Simulation summary

LaIrPd (Imma) / PBEsol / softest optical mode frequency at q = 0 (negative if unstable): 49.36 cm-1
TaCr3Al2C2 (P3m1) / SevenNet-l3i5 (machine-learned potential) / softest optical mode frequency at q = 0 (negative if unstable): 59.13 cm-1
ordered Al0.5Ga0.5 (R-3m, No. 166), -1% equibiaxial strain in (0001) / r2SCAN (remark: doubtful: the k-mesh, or the interpolation on it, may be too coarse) / softest optical mode frequency at q = 0 (negative if unstable): 100.9 cm-1
ZnAl2S2TeSe (P1, No. 1) / SevenNet-l3i5 (machine-learned potential) / softest optical mode frequency at q = 0 (negative if unstable): 76.59 cm-1
Ta4Mo3 (C2/m, No. 12) / PBEsol / softest optical mode frequency at q = 0 (negative if unstable): 100.4 cm-1
ordered MgS0.5Se0.25Te0.25 (I-42m, No. 121) / PET-MAD-S 1.6 (machine-learned potential) / softest optical mode frequency at q = 0 (negative if unstable): 95.74 cm-1
VNi2Al (P4/mmm, No. 123) / HSE06 / softest optical mode frequency at q = 0 (negative if unstable): 160.9 cm-1
ZrCo6P4 (P-6m2, No. 187) / SevenNet-0 (machine-learned potential) / softest optical mode frequency at q = 0 (negative if unstable): 94.98 cm-1